Reacted H2O2 (split into 2 × OH (on Cu)) on adsorbate-free Cu(100) (coverage 0.99 per nm²) was studied in r2SCAN on r2SCAN+rVV10 geometries (remark: other products may be lower), where its Φ_(surface+adsorbate) equals 3.86 eV.
Reacted W(CO)6 (split into C5O5W (on Ta) and CO (on Ta)) on adsorbate-free Ta(110) (coverage 0.81 per nm²) was studied in r2SCAN on r2SCAN+rVV10 geometries (remark: other products may be lower), where its Φ_(surface+adsorbate) equals 5.06 eV.
Reacted SiH3(NiPr2) (split into C6H14NSi (on Pd) and 3 × H (on Pd)) on adsorbate-free Pd(111) (coverage 0.95 per nm²) was studied in r2SCAN on r2SCAN+rVV10 geometries (remark: other products may be lower), where its Φ_(surface+adsorbate) equals 4.14 eV.